Computed values

crystal  symmetry  method  result
β-calcium nitride  -  r2SCAN  rms displacement along one axis at 0 K (Ca) 0.049 Å; rms displacement along one axis at 0 K (N) 0.062 Å
rhombohedral MgCr2SnSe6  R3  r2SCAN  rms displacement along one axis at 0 K (Mg) 0.060 Å; rms displacement along one axis at 0 K (Cr) 0.043 Å; rms displacement along one axis at 0 K (Sn) 0.038 Å; rms displacement along one axis at 0 K (Se) 0.041 Å
Sr2ScSbO6  P21/c  r2SCAN  rms displacement along one axis at 0 K (Sr) 0.041 Å; rms displacement along one axis at 0 K (Sc) 0.038 Å; rms displacement along one axis at 0 K (Sb) 0.027 Å; rms displacement along one axis at 0 K (O) 0.059 Å
tetragonal silver orthosilicate  P4_2/n  r2SCAN  rms displacement along one axis at 0 K (Ag) 0.048 Å; rms displacement along one axis at 0 K (Si) 0.045 Å; rms displacement along one axis at 0 K (O) 0.060 Å
CaCu2O4  I41/a  r2SCAN  rms displacement along one axis at 0 K (Ca) 0.046 Å; rms displacement along one axis at 0 K (Cu) 0.036 Å; rms displacement along one axis at 0 K (O) 0.054 Å
orthorhombic acetonitrile  Cmc2_1  r2SCAN+rVV10  rms displacement along one axis at 0 K (C) 0.081 Å; rms displacement along one axis at 0 K (H) 0.158 Å; rms displacement along one axis at 0 K (N) 0.091 Å
orthorhombic TaNiP  Pnma  r2SCAN  rms displacement along one axis at 0 K (Ta) 0.028 Å; rms displacement along one axis at 0 K (Ni) 0.041 Å; rms displacement along one axis at 0 K (P) 0.042 Å
B82-Zr2Al  -  r2SCAN  rms displacement along one axis at 0 K (Zr) 0.038 Å; rms displacement along one axis at 0 K (Al) 0.052 Å